First-principles data

## hexagonal ZnS
PBE results
minimum optical phonon frequency ω_min at the Γ point (imaginary modes negative): 67.52 cm⁻¹

## B20 PtAl (space group P2₁3), under an applied pressure of 6 GPa
r²SCAN results
volume: 14.1 Å^3/atom

## Co (space group Fm3̄m), uniaxial [111] strain of +1%
LDA results
net spin moment: 1.49 μ_B/atom
experiment: unstrained Co (fcc, Fm-3m): saturation moment per atom = 1.751 μB (extrapolated from measurements above the hcp-fcc transformation)

## ScCoH₂ (space group Pmmm)
PBE results
N(E) within ~0.2 eV of E_F: 0.560 states/eV per atom
average v_F: 3.051 10⁵ m/s
spin polarisation near the Fermi level: 3.77 %
maximum atom-resolved spin moment: 0.279 Bohr magnetons

## SiSe2 (space group P63/mmc)
LDA results
remark: doubtful
N(E) within ~0.2 eV of E_F: 0.393 states/eV per atom

## AgCu5Cl6 (space group P3m1), -0.75% uniaxial strain along [11-20]
LDA results
elastic strain energy: 0.110 meV per atom
uniaxial tensile stress (negative in compression): -0.201 GPa

## HfGe₄SiN₈ (space group R3m), under biaxial strain of +0.8% in the (101̄0) plane
SevenNet-0 (machine-learned potential) results
volume: 10.6 Å^3/atom

## Pb6S3SeTe2 (space group C2/m)
PET-MAD-S 1.6 (machine-learned potential) results
bulk modulus B: 48 GPa